DFT results

Formula; Case; Functional; Shortest bond from adsorbate C to surface Ru [Å]; Largest change in carbon-fluorine bond length on adsorption [Å]
CF3 on the bare ruthenium (0001) surface; intact molecule, surface coverage 0.99 nm^-2; r²SCAN+rVV10; 2.09; 0.097